{"compound": "(001)-oriented CaMnF₆ surface", "space_group": "Fm3̄m", "system": "4.0 Å thick layer", "method": "GGA-PBEsol", "max. atomic spin moment ms [μB]": 2.641}
{"compound": "NbW3S5Te3", "space_group": "P3m1", "system": "As substituting for S (site 3 of 5), 1 in 15", "method": "rVV10", "substitution energy E_sub [eV]": 1.54}
{"compound": "(101̄0)-oriented Fe₂Co₂PtNi surface", "space_group": "P3̄m1", "system": "10.5 Å thick layer", "method": "HSE", "D(E) averaged from about 0.2 eV below to about 0.2 eV above EF [states/eV per atom]": 0.154, "degree of spin polarisation around EF [%]": 36.00, "max. atomic spin moment ms [μB]": 3.400}
{"compound": "CsLiMgS2", "space_group": "C2/m", "system": "Te substituting for S (5-fold site), 1 in 12", "method": "PET-OMat-S (machine-learned potential)", "substitution energy E_sub [eV]": 1.32}